Simulation summary

formula, symmetry, theory, result
AlSiSe, R-3m, r²SCAN+rVV10, "electrons per atom (filled shells, Al 3p) 1.7; electrons per atom (filled shells, Si 3p) 2.9; band centre from the valence band top (filled shells, Si 3p) -3.05 eV; electrons per atom (filled shells, Se 4p) 4.6; band centre from the valence band top (filled shells, Se 4p) -3.74 eV"
Cu3PS4, P-43m, r²SCAN, "electrons per atom (filled shells, Cu 3d) 9.7; band centre from the Fermi level (filled shells, Cu 3d) -2.42 eV; electrons per atom (filled shells, P 3p) 2.8; electrons per atom (filled shells, S 3p) 4.7; band centre from the Fermi level (filled shells, S 3p) -4.73 eV"
RbSr2AtO6, R-3, r²SCAN, "electrons per atom (filled shells, Rb 4p) 6.0; band centre from the valence band top (filled shells, Rb 4p) -8.82 eV; electrons per atom (filled shells, At 6p) 1.5; band centre from the valence band top (filled shells, At 6p) -4.82 eV; electrons per atom (filled shells, O 2p) 5.1; band centre from the valence band top (filled shells, O 2p) -1.46 eV"
La4CoAg, C2/c, r²SCAN, "electrons per atom (filled shells, Ag 4d) 9.7; band centre from the Fermi level (filled shells, Ag 4d) -5.15 eV"